When 1T-zirconium disulphide [P-3m1, #164] is calculated with HSE06 + spin-orbit coupling, the intrinsic conductivity normalised by the relaxation time τ at 900 K is 0.00065 ×10¹⁸ per Ω m s.

We ran r2SCAN+rVV10 and HSE06 on rubidium iron sulfide (RbFeS2) [Immm, #71] (remark: has imaginary modes) and found that its low-frequency dielectric constant is 8.

We ran r²SCAN on B6 C1 Li1 [Amm2, #38] (remark: signs depend on the cell's orientation) and found that its lattice contribution to the linear electro-optic coefficient r42 is -0.11 pm/V, its lattice contribution to the linear electro-optic coefficient r23 is -0.09 pm/V, its lattice contribution to the linear electro-optic coefficient r33 is 0.16 pm/V, its lattice contribution to the linear electro-optic coefficient r13 is 0.12 pm/V and its lattice contribution to the linear electro-optic coefficient r51 is 0.13 pm/V.

When tetragonal BaNi2As2 [I4/mmm, #139] is calculated with r²SCAN, the pressure coefficient dω/dp of the highest optical phonon is 3.8 cm-1/GPa, the mode Grüneisen parameter γ of the highest optical phonon is 1.08, the minimum phonon Gruneisen parameter with a low-frequency cutoff of 50 cm-1 is 1.04 and the B_0 is 70 GPa.

When CoAs2O6 [P-31m] (at 300 K) is calculated with r2SCAN+U, the frequency at which the normalised accumulated lattice thermal conductivity reaches 50% is 105 cm-1 and the frequency at which the normalised accumulated lattice thermal conductivity reaches 90% is 284 cm-1.

When CsC4O3SF9 [P21] is calculated with r2SCAN+rVV10 and r2SCAN, the frequency of the strongest Raman-active phonon is 1015 cm-1, the strongest Raman peak area as % of total spectral area is 11, the Raman scattering efficiency S of the strongest mode is 13 ×10⁻⁹ per cm per sr, the spectrally integrated Raman efficiency (all bands) is 120 ×10⁻⁹ per cm per sr and the average electronic dielectric constant is 2.05.

When Ag1 In5 S4 Se4 [P-42m, #111] is calculated with r2SCAN and r2SCAN+rVV10, the highest longitudinal-optic (LO) polar mode frequency is 325 cm-1.

We ran HSE06 on the Pr-Cu-Sn compound PrCuSn [P6_3/mmc, #194] and found that its σ_aa/τ at zero doping and T = 300 K is 200 ×10¹⁸ per Ω m s, its σ_aa/τ at zero doping and T = 600 K is 200 ×10¹⁸ per Ω m s, its σ_aa/τ at zero doping and T = 900 K is 200 ×10¹⁸ per Ω m s, its intrinsic electrical conductivity in the c direction divided by the relaxation time at room temperature is 76 ×10¹⁸ per Ω m s, its intrinsic electrical conductivity in the c direction divided by the relaxation time at 600 K is 77 ×10¹⁸ per Ω m s and its intrinsic electrical conductivity in the c direction divided by the relaxation time at 900 K is 82 ×10¹⁸ per Ω m s.

We ran r2SCAN + spin-orbit coupling on p-type conduction in F1 O4 P1 Zr1 [C2/c, #15] (remark: The holes are so heavy that they may hop rather than move in bands, which the calculation assumes) and found that its thermoelectric power (TEP) at 900 K with doping of 1e+18 per cubic centimetre is 874 μV K⁻¹, its thermoelectric power (TEP) at 900 K with doping of 1e+19 per cubic centimetre is 676 μV K⁻¹, its thermoelectric power (TEP) at 900 K with doping of 1e+20 per cubic centimetre is 478 μV K⁻¹ and its thermoelectric power (TEP) at 900 K with doping of 1e+21 per cubic centimetre is 280 μV K⁻¹.

When SrMg2Ag [Cmcm] is calculated with r²SCAN, the electron–phonon coupling constant λ is 0.29, the partial λ of the lowest three phonon branches relative to λ_tot is 20 %, the critical temperature for superconductivity is 0.00 K, the T_c (anisotropic) is 0.00 K, the electronic heat capacity coefficient renormalised by electron-phonon coupling is 6.7 mJ/(K² mol of formula units) and the DOS at E_F summed over both spin channels is 0.55 per eV per atom.

We ran r²SCAN on copper(II) cyanamide [Cmcm, #63] and found that its energy above hull (E_hull) is 303 meV/atom, its energy of cohesion is 4.98 eV/atom and its volumetric mass density is 3.92 g/cm³.

When lanthanum yttriate [C2, #5] is calculated with r²SCAN (remark: signs depend on the cell's orientation), the lattice contribution to the linear electro-optic coefficient r32 is -0.42 pm/V, the lattice contribution to the linear electro-optic coefficient r22 is -0.31 pm/V, the lattice contribution to the linear electro-optic coefficient r61 is 0.14 pm/V, the lattice contribution to the linear electro-optic coefficient r12 is 0.08 pm/V, the lattice contribution to the linear electro-optic coefficient r43 is -0.09 pm/V and the lattice contribution to the linear electro-optic coefficient r41 is 0.12 pm/V.